According to r2SCAN, orthorhombic Pd2Mn3Ni2 (space group Fmm2, orthorhombic) (remark: doubtful: it relaxed to a cell whose proportions differ from the given one's by over 8%) has a magnetization M of 2.03 Bohr magnetons per atom.

According to LDA, the trigonal PdNi5 (10-10) surface (space group P-3m1, trigonal) (film thickness 4.4 Å) has a magnetization M of 0.66 Bohr magnetons per atom.

According to PBEsol, B2 NiMn (space group Pm-3m) has a magnetization M of 2.15 Bohr magnetons per atom.

At the HSE06 level, a (100)-oriented film of Ca2CuFeO3S (with a thickness of about 8 Å) shows a magnetization M of 0.62 Bohr magnetons per atom.

According to optB86b-vdW+SOC, an ultrathin sheet of monoclinic copper sulphate (space group P2_1/m, monoclinic) (1 monolayer) (remark: not the ground state) has a magnetization M of 0.17 Bohr magnetons per atom.

According to BLYP, the tetragonal Fe4RhPd4 (110) surface (space group I4/mmm, tetragonal) (film thickness 11.2 Å) has a magnetization M of 1.60 Bohr magnetons per atom.

According to HSE06, the cubic Ba2PoMnO6 (110) surface (space group Fm-3m, cubic) (film thickness 11.6 Å) (remark: not the ground state) has a magnetization M of 0.30 Bohr magnetons per atom.

At the PBEsol level, the tetragonal NdScGe (001) surface (space group I4/mmm, tetragonal) (film thickness 7.9 Å) shows a magnetization M of 1.28 Bohr magnetons per atom.

At the r2SCAN+rVV10 level, the rhombohedral FeNi6 (10-11) surface (space group R-3, rhombohedral) (film thickness 8.2 Å) shows a magnetization M of 1.08 Bohr magnetons per atom.

At the HISS level, the tetragonal Mn2FeB2 (101) surface (space group P4/mbm, tetragonal) (film thickness 7.7 Å) shows a magnetization M of 1.73 Bohr magnetons per atom.

At the HSEsol level, monoclinic Nb3ReSe8 (space group Cm, monoclinic) shows a magnetization M of 0.15 Bohr magnetons per atom.

At the HSE06 level, tetragonal MnPt7Ge2 (space group I4/mmm, tetragonal) shows a magnetization M of 0.47 Bohr magnetons per atom.